{"compound": "AgAu3Bi2", "space_group": "R-3m", "system": "(10-17) surface", "method": "r²SCAN+rVV10", "surface energy γ [J/m2]": 0.9}
{"compound": "AlB2-type scandium diboride", "system": "(11-22) surface", "method": "r2SCAN meta-GGA", "surface energy γ [J/m2]": 2.7}